{"formula": "monoclinic HfO2", "sg": "No. 14", "case": "point defect Ag_i, net spin 0 μB at charge +1 and 1 μB at charge 0", "xc": "HISS", "remark": "one charge is never the lowest (negative U); from an extrapolated curve; such barriers missed their lab check, and real ones can be far lower", "classical capture barrier from the configuration-coordinate curves (electron capture at charge +1) [eV]": 0.01, "Marcus capture barrier (electron capture at charge +1) [eV]": 0.02}